Computed values

formula & space group & system & theory & remark & result \\
\hline
β-Si3N4 & P63/m & Si on N's site next to Ti on Si's site, charge +2, spin 3/2, on the N site with 3 Si at a mean 1.74 Å, about Cs symmetry & r2SCAN on HSE06 geometries & the ground state is unsure & net spin on all the N atoms 0.36 electrons; net spin on all the Si atoms 0.50 electrons; net spin on all the Ti atoms 2.13 electrons \\
wurtzite ZnO & P6₃mc & complex formed by N incorporated on the O sublattice and Na incorporated on the Zn sublattice, -1 charge state, S = 1/2, near-C3v symmetry & DD-PBE0 on HSE06 geometries & - & net spin on all the N atoms 0.85 electrons; net spin on all the Na atoms 0.04 electrons; net spin on all the O atoms 0.08 electrons; net spin on all the Zn atoms 0.04 electrons \\